DFT results

Crystal, Symmetry, Method, Computed E_gap [eV]
Mg2NiSn, P6_3/mmc, r2SCAN meta-GGA, 0.00
IrPtS5Zr, R-3m, r²SCAN+rVV10, 0.00
LiAg2VO4, I4/mmm, r2SCAN meta-GGA, 0.00
Na3MgTaO5, P-1, HSE06 hybrid DFT, 6.00
Mg3O5Sr2, Immm, r2SCAN meta-GGA, 3.71
MgTe2Zn, Pna2_1, HSE06 hybrid DFT, 2.74
O3TlV, Pm-3m, r2SCAN meta-GGA, 0.00
O4RuY, P2_1/c, HSE06 hybrid DFT, 1.89
Ni2O4Zr, P4_1, r²SCAN+U, 2.65
CaFe4MgO8, P-31m, HSE06 hybrid DFT, 4.75
AuBa6Hf2O18ScTi2, Immm, r2SCAN meta-GGA, 1.73
As2O5PtSr, P2_1/c, r2SCAN meta-GGA, 2.72